Calculated properties

| Crystal | System | Theory | Remark | log10 of the reaction rate per free site in s⁻¹ from the gas phase at 1 Torr and 25 °C | log10 of the reaction rate per free site in s⁻¹ from the gas phase at 1 Torr and 250 °C | log10 of the reaction rate per free site in s⁻¹ from the gas phase at 1 Torr and 600 °C | Base-10 logarithm of the first-order rate constant in s⁻¹ for reaction of the adsorbed reactant at 25 °C | Base-10 logarithm of the first-order rate constant in s⁻¹ for reaction of the adsorbed reactant at 250 °C |
|---|---|---|---|---|---|---|---|---|
| H-terminated Si(111) (one H per surface Si atom) | etch step (*Si)3Si• + COF2(g) → (*Si)3SiF + COF(g) (the dangling bond taking F from COF2), lateral cell size: 1.15 nm² | transition-state theory on HSE06-D3(BJ)//r²SCAN+rVV10 | this method missed its lab check on barriers; a lower path may exist; semilocal DFT tends to lower or remove radicals' barriers | -17.1 | -8.5 | -3.7 | -9.3 | 0.3 |